DFT results

r2SCAN+SOC run on CuPdLa2Ge2 (space group P-6m2), +2.4% [1-100] uniaxial strain, lateral dimensions fixed finished: density of states within about 0.2 eV of the Fermi level = 0.557 states/eV per atom, energy relative to the unstrained cell = 6.213 meV/atom, uniaxial stress, positive in tension = 3.530 GPa
LDA+SOC run on AlLa3O (space group Pm-3m), sheared by +3.38% between the [110] and [001] axes finished: density of states within about 0.2 eV of the Fermi level = 0.662 states/eV per atom
HSEsol run on MoNbS3Se (space group P3m1), +1.5% [11-20] uniaxial strain, lateral dimensions fixed finished: density of states within about 0.2 eV of the Fermi level = 0.393 states/eV per atom
GGA-PBEsol run on orthorhombic CrB finished: density of states within about 0.2 eV of the Fermi level = 0.667 states/eV per atom, mean Fermi velocity = 3.411 10⁵ m/s, shear modulus (Hill average) = 234.8 GPa, Young's modulus (Hill average) = 566.4 GPa, Poisson's ratio (Hill average) = 0.206, longitudinal speed of sound in a polycrystal = 9.947 km/s
r2SCAN meta-GGA run on WCo2 (space group Fd-3m) finished: density of states within about 0.2 eV of the Fermi level = 0.998 states/eV per atom, spin polarisation near the Fermi level = -21.73 %, largest spin moment on one atom = 1.886 μB
r2SCAN+D3(BJ)-ATM run on PdPtSe4 (space group C2/m), (100) in-plane biaxial strain of -1.5% finished: density of states within about 0.2 eV of the Fermi level = 0.282 states/eV per atom, energy relative to the unstrained cell = 4.563 meV/atom, mean in-plane stress, positive in tension = -2.417 GPa
GGA-PBEsol run on NiMo2Ti3 (space group P4/mmm), in the Ti3Mo2Al lattice finished: density of states within about 0.2 eV of the Fermi level = 1.101 states/eV per atom, Drude plasma energy (mean over directions) = 4.862 eV, Drude plasma energy (in the basal plane) = 5.214 eV, Drude plasma energy (along c) = 4.068 eV, resistivity times mean free path, ρλ (mean over directions) = 7.893 10⁻¹⁶ Ω m², resistivity times mean free path, ρλ (in the basal plane) = 6.677 10⁻¹⁶ Ω m²
PBEsol+SOC run on Co3V2 (space group I4/mmm), under 4 GPa finished: density of states within about 0.2 eV of the Fermi level = 1.004 states/eV per atom, largest spin moment on one atom = 1.132 μB, largest orbital moment on one atom, in size = 0.049 μB
DFT-LDA run on AgNiP (space group F-43m), on the lattice of CuNiP finished: density of states within about 0.2 eV of the Fermi level = 0.516 states/eV per atom, mean Fermi velocity = 7.168 10⁵ m/s, largest spin moment on one atom = 0.000 μB
GGA-PBEsol run on Ni3Ta (space group Pm-3n) finished: density of states within about 0.2 eV of the Fermi level = 0.901 states/eV per atom
GGA-PBEsol run on AlYLaZn (space group F-43m) finished: density of states within about 0.2 eV of the Fermi level = 0.875 states/eV per atom, mean Fermi velocity = 2.759 10⁵ m/s, shear modulus (Hill average) = 33.67 GPa, Young's modulus (Hill average) = 84.78 GPa, elastic constant C11 = 83.65 GPa, elastic constant C12 = 46.12 GPa
r2SCAN meta-GGA run on Ti3PtB4 (space group Pmmm) finished: density of states within about 0.2 eV of the Fermi level = 0.312 states/eV per atom
GGA-PBEsol run on Ni4Sc2BCSi2 (space group Amm2) finished: density of states within about 0.2 eV of the Fermi level = 0.685 states/eV per atom, shear modulus (Hill average) = 88.78 GPa, Young's modulus (Hill average) = 230.9 GPa, Poisson's ratio (Hill average) = 0.300, longitudinal speed of sound in a polycrystal = 7.269 km/s, transverse speed of sound in a polycrystal = 3.884 km/s
WC run on Ag2CuAu3 (space group C2/m) finished: density of states within about 0.2 eV of the Fermi level = 0.268 states/eV per atom
HSE06 hybrid DFT run on Cd3Nb (space group Pm-3m) finished: density of states within about 0.2 eV of the Fermi level = 0.370 states/eV per atom, mean Fermi velocity = 5.489 10⁵ m/s
rVV10 run on Ti3Se3S2Te (space group P1) finished: density of states within about 0.2 eV of the Fermi level = 0.338 states/eV per atom, shear modulus (Hill average) = 21.57 GPa, Young's modulus (Hill average) = 53.56 GPa, Poisson's ratio (Hill average) = 0.242